Simulation summary

formula & case & functional & remark & result \\
\hline
amorphous SiO2 with 4.1 OH per nm² & band of the O-H stretch of OH bonded to Si (2 modes per cell) at the reacting site after the step O-H* + O-HfCl3* → (O)2HfCl2* + HCl (earlier: HfCl4 binds at O-H and loses Cl as HCl), 1.5 nm² cell & rev-vdW-DF2 & not checked against measurements; one small patch, and a learned potential made the glass; the product may have lower forms & surface-normal component of the infrared intensity per cell 29 km/mol \\
amorphous Al$_2$O$_3$ slab bearing 7.2 OH per square nanometer of surface & band of the antisymmetric deformation of CH3 bonded to Si (6 modes per cell) at the reacting site after the step O-H* + SiMe3(NMe2) → O-SiMe3* + HNMe2, in-plane cell area of 1.1 nm² & rev-vdW-DF2 & not checked against measurements; one small patch, and a learned potential made the glass; the product may have lower forms & surface-normal component of the infrared intensity per cell 2.1 km/mol \\
(110)-oriented germanium with hydrogen surface termination outside the reaction site & band of the bend of GeH bonded to two Ge (the higher in wavenumber of 2 such; one mode per cell) at the reacting site after the step GeH3* → GeH* + H2(g) (at two bonded surface atoms (Ge-GeH3 and Ge-H)), in-plane cell area of 1.4 nm² & DFT (PBEsol) & not checked against measurements; the product may have lower forms & surface-normal component of the infrared intensity per cell 1.1 km/mol \\
Si(100)-(2×1):H with one H bonded to each Si of every dimer & band of the umbrella of CH3 bonded to N (4 modes per cell) at the reacting site after the step Si-H* + HfCp(NMe2)3 → Si-Hf(C5H5)(NMe2)2* + HNMe2, in-plane cell area of 1.2 nm² & DFT (PBEsol) & not checked against measurements; the product may have lower forms; rough, from few k-points & infrared intensity per cell, sum of the two in-plane polarizations 34 km/mol \\
β-Si$_3$N$_4$(0001) covered with NH$_2$ (6.0 nm⁻²) and NH (6.0 nm⁻²) & band of the C-H stretch of CH3 bonded to N (the 2nd highest in wavenumber of 3 such; 3 modes per cell) at the reacting site after the step N-H* + SiMe2(NMe2)2 → N-SiMe(NMe2)2* + CH4, in-plane cell area of 1.5 nm² & r2SCAN+rVV10 & not checked against measurements; the product may have lower forms & surface-normal component of the infrared intensity per cell 20 km/mol \\
AlN(0001) with 0.75 ML OH and 0.25 ML H$_2$O on the top-layer Al atoms & band of the O-H stretch of hydrogen-bonded OH2 bonded to Al (the 2nd highest in wavenumber of 6 such; one mode per cell), in-plane cell area of 1.0 nm² & r2SCAN+rVV10 & not checked against measurements; the slab has an unscreened polarization field; noisy force constants & surface-normal component of the infrared intensity per cell 5.1 km/mol \\
hydroxylated monoclinic HfO2(-111), with 2.3 terminal OH and 2.3 bridging OH per nm² & band of the bend of OH bonded to two Hf (the highest in wavenumber of 3 such; one mode per cell) at the reacting site before the step O-HfCl3* + H2O → O-HfCl2(OH)* + HCl (earlier: HfCl4 binds at O-H and loses Cl as HCl), 1.3 nm² cell & rev-vdW-DF2 & not checked against measurements & surface-normal component of the infrared intensity per cell 64 km/mol \\
fluorinated rutile SnO2(110), with 4.7 terminal F and 4.7 bridging F per nm² & band of the skeletal bend at Sn bonded to two F and four O (mixed with the symmetric Sn-F stretch of F bonded to two Sn; 2 modes per cell), in-plane cell area of 1.3 nm² & r2SCAN+rVV10 & not checked against measurements & surface-normal component of the infrared intensity per cell 66 km/mol \\
otherwise H-terminated 4H-SiC(11$\bar{2}$0) & band of the C-Si stretch of SiH3 bonded to C (mixed with the motion of the slab's own bonds; one mode per cell) at the reacting site after the step SiH4(g) → SiH3* + H* (at two bonded surface atoms (bare Si and bare C)), in-plane cell area of 1.1 nm² & DFT (PBEsol) & not checked against measurements; the product may have lower forms; rough, from few k-points & infrared intensity per cell, sum of the two in-plane polarizations 190 km/mol \\